Within optB88-vdW on rev-vdW-DF2 geometries, an ordered monolayer of the thiol C6HF5S (R-SH → RS* + ½ H2, R = pentafluorophenyl) on adsorbate-free Au(111) surface (areal density 3.92 nm⁻², 2-molecule supercell) (remark: not checked against measurements; noisy by about 0.05 eV; without the herringbone reconstruction) is found to have a work function of the uncoated surface of 5.51 eV. An ordered monolayer of the sulfonic acid C12H26O3S (R-SO3H → RSO3* + ½ H2, R = dodecyl) on adsorbate-free Cu(100) surface (areal density 4.51 nm⁻², 2-molecule supercell) was studied in optB88-vdW on rev-vdW-DF2 geometries (remark: not checked against measurements; noisy by about 0.05 eV), where its work function of the uncoated surface equals 4.85 eV. Within optB88-vdW on rev-vdW-DF2 geometries, an ordered monolayer of the carboxylic acid C13H26O2 (R-COOH → RCOO* + ½ H2, R = dodecyl) on adsorbate-free Ta(110) surface (areal density 5.21 nm⁻², 2-molecule supercell) (remark: not checked against measurements; noisy by about 0.05 eV) is found to have a work function of the uncoated surface of 4.99 eV. An ordered monolayer of the phosphonic acid C12H27O3P (R-PO(OH)2 → RPO3* + H2, R = dodecyl) on bare W(110) (4.72 molecules per nm², 1 per cell) was studied in optB88-vdW on rev-vdW-DF2 geometries (remark: not checked against measurements; noisy by about 0.05 eV), where its work function of the uncoated surface equals 5.07 eV. An ordered monolayer of the phosphonic acid C12H11O3P (R-PO(OH)2 → RPO3H* + ½ H2, R = biphenyl-4-yl) on adsorbate-free Ru(0001) surface (areal density 3.17 nm⁻², 1-molecule supercell) was studied in optB88-vdW on rev-vdW-DF2 geometries (remark: not checked against measurements; noisy by about 0.05 eV), where its work function of the uncoated surface equals 5.32 eV. Within optB88-vdW on rev-vdW-DF2 geometries, an ordered monolayer of the phosphonic acid C10H6F17O3P (R-PO(OH)2 → RPO3* + H2, R = 1H,1H,2H,2H-perfluorodecyl) on clean TiN(100) surface (areal density 3.2 nm⁻², 2-molecule supercell) (remark: not checked against measurements; noisy by about 0.05 eV) is found to have a work function of the uncoated surface of 3.19 eV. Within r2SCAN+rVV10 on rev-vdW-DF2 geometries, an ordered monolayer of the carboxylic acid C12H24O3 (R-COOH → RCOO* + ½ H2, R = 11-hydroxyundecyl) on adsorbate-free Mo(110) surface (areal density 4.09 nm⁻², 2-molecule supercell) (remark: not checked against measurements) is found to have a work function of the uncoated surface of 4.77 eV. Within optB88-vdW on rev-vdW-DF2 geometries, an ordered monolayer of the amine C6H7N (R-NH2 → RNH2*, R = phenyl) on bare Co(0001) (4.76 molecules per nm², 2 per cell) (remark: not checked against measurements; noisy by about 0.05 eV) is found to have a work function of the uncoated surface of 5.23 eV. Within optB88-vdW on rev-vdW-DF2 geometries, an ordered monolayer of the thiol C12H26S (R-SH → RS* + ½ H2, R = dodecyl) on adsorbate-free Rh(111) surface (areal density 4.02 nm⁻², 1-molecule supercell) (remark: not checked against measurements; noisy by about 0.05 eV) is found to have a work function of the uncoated surface of 5.46 eV. An ordered monolayer of the thiol C10H5F17S (R-SH → RS* + ½ H2, R = 1H,1H,2H,2H-perfluorodecyl) on bare Ag(111) (3.47 molecules per nm², 1 per cell) was studied in optB88-vdW on rev-vdW-DF2 geometries (remark: not checked against measurements; noisy by about 0.05 eV), where its work function of the uncoated surface equals 4.77 eV. An ordered monolayer of the thiol C18H38S (R-SH → RS* + ½ H2, R = octadecyl) on bare Ir(111) (4.49 molecules per nm², 2 per cell) was studied in BEEF-vdW on rev-vdW-DF2 geometries (remark: not checked against measurements), where its work function of the uncoated surface equals 5.72 eV.